Computed values

## HfMoW2O10 (Cm)
DFT (r2SCAN) results
formation energy per atom: -2.5 eV per atom

## V$_{7}$Ir (I4/mmm)
DFT (r2SCAN) results
formation energy per atom: -0.3 eV per atom

## Cr$_{3}$Co (Pm-3n)
MS-PBEl results
formation energy per atom: 0.2 eV per atom

## Ruddlesden–Popper Sr$_{3}$V$_{2}$O$_{7}$ (I4/mmm)
DFT (PBEsol) results
remark: doubtful
formation energy per atom: -2.9 eV per atom

## C$_{3}$H$_{5}$NO$_{2}$ (P-1)
OFR2 results
remark: doubtful: it includes the strain energy of another functional's geometry
formation energy per atom: -0.5 eV per atom

## MoCo$_{7}$ (Pmmm)
GAM results
remark: doubtful: it includes the strain energy of another functional's geometry
formation energy per atom: 0.1 eV per atom

## W$_{2}$Co$_{3}$NiSi$_{6}$ (R3m)
mBEEF results
remark: doubtful: it includes the strain energy of another functional's geometry
formation energy per atom: -0.1 eV per atom

## TaMoCo$_{5}$Cu (P4/mmm)
DFT (r2SCAN) results
formation energy per atom: 0.1 eV per atom

## C$_{10}$H$_{12}$As$_{2}$O$_{8}$S$_{2}$ (P-1)
DFT-LDA results
remark: doubtful: it includes the strain energy of another functional's geometry
formation energy per atom: -0.5 eV per atom

## Sc2H2FBr3 (P3m1)
PET-MAD-S 1.6+D3(BJ) (machine-learned potential) results
formation energy per atom: -2.0 eV per atom

## Hg6S2SeTe3 (P3m1)
OFR2 results
remark: doubtful: it includes the strain energy of another functional's geometry
formation energy per atom: -0.2 eV per atom

## ZnY2Pd3 (P4/mmm)
OFR2 results
formation energy per atom: -0.7 eV per atom